Computed values

An N atom (in Cl5H5HfN3Si2; bonded to 2 H, Si and Hf; donating an H bond to Cl) of the adsorbed product of the step Hf-N-H* + Si2Cl6 → Hf-N-Si(SiCl3)Cl2* + HCl (earlier: HfCl4 binds at N-H and loses Cl as HCl, then NH3 replaces the grafted group's Cl with NH2, releasing HCl (three times); SiCl3 = trichlorosilyl) on (0001) face of beta-Si$_{3}$N$_{4}$ bearing 6.0 NH$_{2}$ and 6.0 NH species per square nanometre (coverage 0.67 per nm²) was studied in r2SCAN+rVV10 (remark: the product may have lower forms), where its bond length d(N-H) equals 1.02 angstrom, its bond length d(N-Si) equals 1.91 angstrom, its bond length d(N-Hf) equals 2.30 angstrom, its H···Cl distance of the donated hydrogen bond equals 2.49 angstrom and its z coordinate relative to the highest non-hydrogen atom of the slab without adsorbate equals 2.6 angstrom.